Calculations on As1 Au1 Sc2 (Cmcm) with r2SCAN yield an ε_2^inter(0.5 eV) of 37, an ε_2^inter(0.75 eV) of 17, an ε_2^inter(1 eV) of 11, an ε_2^inter(1.25 eV) of 10, an ε_2^inter(1.5 eV) of 13 and an ε_2^inter(2 eV) of 15.
Calculations on C10H11AuIN3 (P-1) with r²SCAN+rVV10 yield a ΔH_f of -0.01 eV per atom.